According to r2SCAN+rVV10, Ac<sub>2</sub>SnTe (I4<sub>1</sub>/amd, #141) has a shear modulus G of 28 GPa and a Young's modulus of elasticity of 71 GPa. According to r2SCAN, of the electrons alone, at long wavelengths, LuGaO<sub>3</sub> (P6<sub>3</sub>cm, #185) has an optical birefringence of 0.005 and a real part of the refractive index of 1.991. At the r2SCAN+rVV10 level, hexagonal Pd<sub>2</sub>Ge (P-62m, #189) shows a theoretical electronic band gap of 0.0 eV. At the isotropic Eliashberg theory in r2SCAN level, Ti2AlB2 (P-6m2) (spin-orbit: if heavy) shows an isotropic Migdal–Eliashberg critical temperature of 0.0 K. At the r2SCAN+D4 level, C<sub>2</sub>Cl<sub>4</sub>F<sub>2</sub> (Pnma, #62) shows an E<sub>f</sub> of -0.8 eV per atom. At the r²SCAN level, Ba<sub>2</sub>SrTeO<sub>6</sub> (C2/m, #12) (temperature: 300) shows a lattice thermal conductivity along the c axis at 300 K (BTE, r2SCAN) of 1.00 W/mK. At the r²SCAN level, calcium ferrite (Cmcm, #63) shows a shear modulus G of 85 GPa and a Young's modulus of elasticity of 220 GPa. According to r²SCAN, Li<sub>4</sub>TaNb<sub>3</sub>O<sub>12</sub> (R3, #146) has a volume of 11 A^3/atom. According to HSE06, on the structure from r2SCAN, of the electrons alone, at long wavelengths, Ca4GeN4 (P-1) has a Δn (HSE06) of 0.066 and a HSE06 refractive index of 2.261. At the r²SCAN level, Sc<sub>2</sub>InS(10-12) surface (P6<sub>3</sub>/mmc, #194) shows a WF of 3.1 eV. At the HSE06 level, SmScSe<sub>3</sub> (Cmcm, #63) shows a mass density of 5.96 g/cc and a decomposition energy ΔE<sub>d</sub> (compound minus competing phases) of 4 meV atom⁻¹. At the r²SCAN level, 2H-copper aluminum oxide shows a mass density of 5.14 g/cc, a decomposition energy ΔE<sub>d</sub> (compound minus competing phases) of -27 meV atom⁻¹ and a cohesive energy of 5.58 eV per atom. When CuAlO2 (rhombohedral, R-3m) is measured, the density is 5.104 g/cm³ (X-ray).